DFT results

reaction RhCp(CO)2* → Rh(CO)2* + (Cp)* on Rh(111) precovered with 5.7 NH per nm², supercell area of 1.57 nm² by rev-vdW-DF2 (remark: the barrier may be too high, as the path starts above the reactants' lowest state; DFT didn't follow the whole path) -> TS Rh···C distance (bond cleavage) 2.23 Å, magnitude of the TS imaginary frequency with the slab atoms held fixed 71 cm^-1, net Bader charge on the adsorbate in the activated complex -0.49 e, zero-point energy contribution to the forward activation barrier -0.06 eV